First-principles data

Task: estimate the r2SCAN with spin–orbit coupling result for HgZn3S4 (P-43m, No. 215).
Answer: undoped carriers of each sign (900 K) 1e+15 per cm³

Task: estimate the HSE06 with spin–orbit coupling result for electrons in the conduction band of Ba3Sb2P (P-62m, No. 189).
Answer: highest power factor over relaxation time (with a coefficient of at least 100 microvolt per K, 300 K) 15 ×10¹⁰ W/(m K² s)

Q: What does r²SCAN give for Y3RuO7 (C2221, No. 20)?
A: The vibrational free energy (50 K) is 63 meV/atom, the vibrational free energy (100 K) is 61 meV/atom, the vibrational free energy (200 K) is 52 meV/atom, the vibrational free energy (298 K) is 35 meV/atom, the vibrational free energy (600 K) is -53 meV/atom and the vibrational free energy (1000 K) is -227 meV/atom.

Task: estimate the HSE06 with spin–orbit coupling result for BiInS3 (P21/m, No. 11).
Answer: undoped Seebeck coefficient with scattering by density of states (900 K) -711 μV/K